First-principles data

formula & case & method & remark & result \\
\hline
Cu2O(100) with 5.6 bridging OH per nm² (a model of copper's native oxide) & reaction C3H9OSi* + H* → C3H10OSi at a full inhibitor layer of (dimethylamino)trimethylsilane (bound by SiMe3(NMe2) + H* → SiC3H9* + C2H7N; 2.8 per nm²), 1.43 nm² cell & r2SCAN+rVV10 & an unconfirmed saddle & H-O distance at the transition state (a bond that the reaction forms) 0.99 Å; O-H distance at the transition state (a bond that the reaction breaks) 2.14 Å; O-Cu distance at the transition state (a bond that the reaction breaks, shorter of two) 2.08 Å; O-Cu distance at the transition state (a bond that the reaction breaks, longer of two) 2.08 Å; lower bound on the transition state's imaginary frequency 39 cm-1 \\
methylated amorphous SiO$_{2}$ with 2.8 Si-CH$_{3}$/nm² and 1.4 OH/nm² (model of SiOCH) & reaction PhPO3H2 → C6H6O3P* + H* (by O-H scission, opening one of the surface's Si-O bonds; PhPO3H2 = phenylphosphonic acid), 1.45 nm² periodic slab model & r2SCAN+rVV10 & one patch of a glass that a learned potential made; the slab may have a lower form & H-O distance at the transition state (a bond that the reaction forms) 1.00 Å; O-Si distance at the transition state (a bond that the reaction forms) 1.75 Å; O-H distance at the transition state (a bond that the reaction breaks) 1.68 Å; O-Si distance at the transition state (a bond that the reaction breaks) 2.20 Å; lower bound on the transition state's imaginary frequency 106 cm-1 \\